Computed values

With r2SCAN+rVV10, we obtain for As1 Sb2 Y3 (space group P-3m1, #164) a resistivity times mean free path along worst axis of 71.9 ×10⁻¹⁶ Ω m².
With r²SCAN, we obtain for La2MgPt3Ga4 intermetallic (space group P-4m2, #115) a permittivity at 633 nm (ε1) of -5.2 and a permittivity at 633 nm (ε2) of 13.
Calculations on C16H4AgCl4N8 (space group I4_1/a, #88) with r2SCAN+rVV10 yield a field gradient Vzz (Cl) of 36.8 ×10²¹ V/m², a field gradient's asymmetry (Cl) of 0.22, a quadrupole coupling size (Cl) of 72.7 MHz and a highest NQR line (Cl) of 36.6 MHz.
Calculations on Bi1 C1 Sb1 Sc4 (space group Cmcm, #63) with r²SCAN yield a nearest neighbours (Sc–C) of 2.24 Å, a nearest neighbours (Sc–Bi) of 3.03 Å and a nearest neighbours (Sc–Sb) of 3.04 Å.
With r2SCAN+U, we obtain for Cl4 Cs2 F2 Pu1 (space group C2/m, #12) a magnetisation of 0.17 T.
Calculations on Zr6Zn5Al intermetallic (space group Immm, #71) with r²SCAN yield a unscreened plasma energy of free electrons of 2.88 eV, a least unscreened plasma energy over polarisations of 2.81 eV, a lowest plasmon of 15.29 eV, a sunlight absorbed by an opaque piece of 45 %, a daylight through a 10 nm film of 16 % and a width of hyperbolic range of 0.00 eV.
Calculations on PdZn8 intermetallic (space group I4/mmm, #139) with r²SCAN yield a states at the Fermi level of 0.19 per eV per atom.
With r²SCAN, we obtain for the calcium ruthenium phosphide CaRu4P3 (space group P4/mmm, #123) a nearest neighbours (Ru–P) of 2.28 Å and a nearest neighbours (Ca–P) of 3.13 Å.